Simulation summary

Crystal; Case; Theory; Remark; Result
hydroxylated monoclinic HfO2(-111), with 2.3 terminal OH and 2.3 bridging OH per nm²; "reaction O-H* + HfCl4 → O-HfCl3* + HCl at a full inhibitor layer of (dimethylamino)trimethylsilane (bound by SiMe3(NMe2) + H* → SiC3H9* + C2H7N; 3.1 per nm²), less one molecule per cell,, 1.31 nm² cell, gas at 10 Pa"; transition-state theory on r2SCAN+rVV10; "not checked against measurements; from a constrained structure, not a true saddle; the reference layer relaxed to a lower form; with estimated vibrations"; "Arrhenius activation energy of the reaction from the adsorbed state (250 °C) 1.40 eV; log10 of the prefactor of the reaction from the adsorbed state in s⁻¹ (250 °C) 13.7; log10 of the rate constant of the reaction from the adsorbed state in s⁻¹ (250 °C) 0.2; log10 of the reaction probability per collision (250 °C) 0.0"
O-terminated TiN(111) (a complete O layer on the sites of the next N layer, H on a third of the O) carrying the product of O-H* + MoO2Br2 → O-MoO2Br* + HBr; reaction MoO2Br* + H2 → MoHO2* + HBr, cell footprint 0.93 nm²; optB88-vdW//r2SCAN+rVV10; "not checked against measurements; a lower path may exist; a structure isn't fully relaxed"; transition-state energy (relative to the separated reactants) 1.68 eV
bare Mo(110); "reaction CoCp(CO)2 → C7H4CoO2* + H* (by C-H scission; CoCp(CO)2 = dicarbonyl(cyclopentadienyl)cobalt), 1.12 nm² cell"; r2SCAN+rVV10; -; "Bader charge of the reacting Mo atom at the transition state 0.26 e; Bader charge of the reacting C atom at the transition state -0.34 e; Bader charge of the reacting H atom at the transition state -0.12 e"
a-SiO2 slab with 4.1 surface OH per nm²; "reaction O-[C5H10F3Si]* + MoCl5 → O-MoCl4* + [C5H10F3Si]Cl at a full inhibitor layer of (dimethylamino)dimethyl(3,3,3-trifluoropropyl)silane (bound by SiMe2(C2H4CF3)(NMe2) + H* → SiC5H10F3* + C2H7N; 2.1 per nm²), less one molecule per cell,, 1.45 nm² slab cell, gas phase at 10 Pa"; transition-state theory on r2SCAN+rVV10; "not checked against measurements; one patch of a glass that a learned potential made; the slab has a lower form; with estimated vibrations"; "log10 of the prefactor of the reaction from the adsorbed state in s⁻¹ (400 °C) 13.2; log10 of the rate constant of the reaction from the adsorbed state in s⁻¹ (400 °C) -4.5"
amorphous Si3N4 surface with 4.3 NH2 nm⁻² and 4.3 NH nm⁻²; "reaction [C9H21NO3Si]H* + Hf(NMe2)4 → [C9H21NO3Si]Hf(NMe2)3* + HNMe2 (Hf(NMe2)4 = tetrakis(dimethylamido)hafnium) at a full inhibitor layer of (3-aminopropyl)triethoxysilane (bound by APTES → SiC9H22NO3* + H*; 1.7 per nm²), cell footprint 1.16 nm²"; optB88-vdW//r2SCAN+rVV10; "not checked against measurements; its edge-sharing tetrahedra may be unusually reactive; one patch of a glass that a learned potential made; the reference layer relaxed to a lower form; the slab has a lower form"; reaction energy (from the separated reactants to the adsorbed products) -0.65 eV
amorphous Al2O3 with 7.2 OH per nm²; reaction O-H* + Ru(acac)2(CO)2 → O-Ru(acac)(CO)2* + Hacac (Ru(acac)2(CO)2 = bis(acetylacetonato)dicarbonylruthenium), 2.22 nm² cell, gas at 10 Pa; transition-state theory on ωB97M-V//r2SCAN+rVV10; "r2SCAN+rVV10 missed its lab check on sticking probabilities; one patch of a glass that a learned potential made; the slab has a lower form"; "Arrhenius activation energy of the reaction from the adsorbed state (250 °C) 1.77 eV; log10 of the rate constant of the reaction from the adsorbed state in s⁻¹ (250 °C) -2.9; log10 of the reverse rate constant in s⁻¹ (250 °C) 5.8; log10 of the reaction probability per collision (250 °C) -11.5"
bare W(110) slab; "H2O adsorbed on a full inhibitor layer of butylamine (bound by BuNH2 → C4H10N* + ½ H2; 6.1 per nm²), cell footprint 1.48 nm²"; transition-state theory on r2SCAN+rVV10; this method missed its lab check on layers' densities and losses; "Arrhenius activation energy of molecular desorption (250 °C) 0.00 eV; log10 of the prefactor of molecular desorption in s⁻¹ (250 °C) 12.7; log10 of the rate constant of molecular desorption in s⁻¹ (150 °C) 12.6; log10 of the rate constant of molecular desorption in s⁻¹ (250 °C) 12.7; log10 of the rate constant of molecular desorption in s⁻¹ (350 °C) 12.6; log10 of the rate constant of molecular desorption in s⁻¹ (450 °C) 12.6"
bare Cu(111) slab; "reaction Ru(chd)(CO)3 → Ru(chd)(CO)2* + CO* (Ru(chd)(CO)3 = tricarbonyl(1,3-cyclohexadiene)ruthenium) at a full inhibitor layer of acetic acid (bound by AcOH → C2H3O2* + ½ H2; 6.7 per nm²), less one molecule per cell,, 1.48 nm² slab cell, gas phase at 10 Pa"; transition-state theory on r2SCAN+rVV10; "not checked against measurements; an unconfirmed saddle; the product can fall back, so it assumes a further step that takes 1 s; with estimated vibrations"; "log10 of the net rate per site in s⁻¹, ignoring competing reactions (150 °C) -15.8; log10 of the net rate per site in s⁻¹, ignoring competing reactions (250 °C) -15.5; log10 of the net rate per site in s⁻¹, ignoring competing reactions (350 °C) -15.3"
(0001) face of ruthenium with atomic oxygen adsorbed in one of every four hcp hollows (2×2 periodicity); inhibitor layer of butanethiol (bound by BuSH → C4H9S* + ½ H2), 1.76 nm² supercell, coverage of 0.6 molecules/nm²; r2SCAN+rVV10; -; "fraction of the surface covered by the molecules' van der Waals spheres 0.19; diameter of the widest opening 9.9 Å; mean height of the molecules' top atoms above the surface 3.6 Å"
native oxide of molybdenum, modeled as amorphous MoO3 with 4.1 OH per nm²; "reaction Mo(PhEt)2 → C16H19Mo* + H* (by C-H scission; Mo(PhEt)2 = bis(ethylbenzene)molybdenum), 1.46 nm² slab cell, gas phase at 10 Pa"; transition-state theory on HSE06-D3(BJ)//r2SCAN+rVV10; "r2SCAN+rVV10 missed its lab check on sticking probabilities; a higher saddle may lie on the way; a lower path may exist; one patch of a glass that a learned potential made; with estimated vibrations"; log10 of the rate constant of the reaction from the adsorbed state in s⁻¹ (250 °C) -10.2
a-Ta2O5 slab with 4.7 surface OH per nm²; reaction O-H* + Mo(MeCp)(CO)2(NO) → O-Mo(CO)2(NO)* + MeCpH (Mo(MeCp)(CO)2(NO) = dicarbonyl(methylcyclopentadienyl)(nitrosyl)molybdenum), cell footprint 1.27 nm²; optB88-vdW//r2SCAN+rVV10; "not checked against measurements; one patch of a glass that a learned potential made; the slab has a lower form"; "reaction energy (from the separated reactants to the separated products) -0.48 eV; reaction energy (from the separated reactants to the separated products, with the surface annealed) -0.75 eV"
a-WO3 surface (4.1 OH nm⁻²) representing the native oxide of tungsten; "reaction [C4H9O3P]H* + HfCl4 → [C4H9O3P]HfCl3* + HCl at a full inhibitor layer of butylphosphonic acid (bound by BuPO3H2 + OH* → PC4H10O3* + H2O; 1.4 per nm²), less one molecule per cell,, cell footprint 1.46 nm²"; optB88-vdW//r2SCAN+rVV10; "not checked against measurements; one patch of a glass that a learned potential made"; "transition-state energy (relative to the separated reactants) -0.83 eV; activation barrier (from the adsorbed state) 0.31 eV; reaction energy (from the separated reactants to the adsorbed products) -1.03 eV; reaction energy (from the separated reactants to the separated products) -0.63 eV"